Calculated properties

Q: What does r2SCAN+rVV10 give for Nd6PrSe8 (#225)?
A: The enthalpy of formation is -2.2 eV atom⁻¹.

Task: estimate the r²SCAN result for Mg4ZnO5 (I4/m).
Answer: enthalpy of formation -2.7 eV atom⁻¹

Task: estimate the r²SCAN result for Be4Co (#87).
Answer: enthalpy of formation -0.2 eV atom⁻¹

As measured, CdSiAs2 (I-42d) has a formation enthalpy of -74.5 kJ/mol.
Task: estimate the r²SCAN result for chalcopyrite cadmium silicon arsenide.
Answer: enthalpy of formation -0.2 eV atom⁻¹

Q: What does r²SCAN give for Tl3BS3 (P21/m)?
A: The enthalpy of formation is -0.5 eV atom⁻¹.

In the lab, Bi2PbTe4 (R-3m) shows a formation enthalpy of -150 kJ/mol.
Task: estimate the r2SCAN+rVV10 result for rucklidgeite (Bi2PbTe4).
Answer: enthalpy of formation -0.3 eV atom⁻¹

Q: What does r²SCAN give for Co2La2Cl (#187)?
A: The enthalpy of formation is -0.8 eV atom⁻¹.

Task: estimate the r²SCAN result for Co2RuGa (Fm-3m).
Answer: enthalpy of formation -0.1 eV atom⁻¹